{"compound": "α-cristobalite SiO2(101) with 4.9 single silanols per nm²", "system": "Si atom (in a molecule with no bond to the surface; bonded to N and 3 C; one of 2 alike) of intact adsorbed SiMe3(NHSiMe3), coverage 0.61 per nm²", "method": "r2SCAN ΔSCF on r2SCAN+rVV10 geometries", "remark": "not checked against measurements", "core-level Si 2p3/2 binding-energy shift (relative to Si bonded to N and 3 C in gaseous SiMe3(NHSiMe3)) [eV]": 0.09, "initial-state part of the Si 2p3/2 shift (relative to Si bonded to N and 3 C in gaseous SiMe3(NHSiMe3)) [eV]": 0.69, "final-state (screening) part of the Si 2p3/2 shift (relative to Si bonded to N and 3 C in gaseous SiMe3(NHSiMe3)) [eV]": -0.60}
{"compound": "OH-terminated amorphous Al2O3 (7.2 OH nm⁻²)", "system": "Si atom (bonded to 4 Br, and to O of the surface) of intact adsorbed SiBr4, adsorbed at a surface density of 0.90 × 10¹⁴ per cm²", "method": "PBEsol ΔSCF on r2SCAN+rVV10 geometries", "remark": "not checked against measurements; one small patch, and a learned potential made the glass; the surface is metastable, as it has a lower form; at best metastable, as a reacted form is lower", "core-level Si 2p3/2 binding-energy shift (relative to Si bonded to 4 Br in gaseous SiBr4) [eV]": -1.52}